Compound; System; Method; Remark; Core-level Ir 4f7/2 binding energy (from the Fermi level, calibrated to one measured line) [eV]; Core-level Ir 4f7/2 binding-energy shift (relative to the substrate's own line) [eV]
Ir(111)-(2×2) with 0.25 ML of O in fcc sites; "surface Ir atom (bonded to 9 Ir, and to C of the adsorbate; 1.2 Å below the adsorbate-free surface's top heavy atom) beside the adsorbed product of the step Pt(MeCp)Me3 → C9H15Pt* + H* (Pt(MeCp)Me3 dissociates at a C-H bond of the ring's methyl), coverage 0.98 per nm²"; RPBE ΔSCF on r2SCAN+rVV10 geometries; "its lab check passed, but had no case like this; the product may have lower forms"; 60.36; -0.45